Computed values

According to HSE06, AsAu2O8P [C2, monoclinic] has a computed band gap of 3.60 eV. According to HISS+SOC, Ca3CdF8 [Pm-3m] has a computed band gap of 8.45 eV. According to PBEsol+D3(BJ), ordered In0.5GaAl0.5NAs [Pm, monoclinic] (P = 2 GPa) has a computed band gap of 0.00 eV. At the LDA+SOC level, GaPS2Se2 [P1, triclinic] shows a computed band gap of 1.75 eV.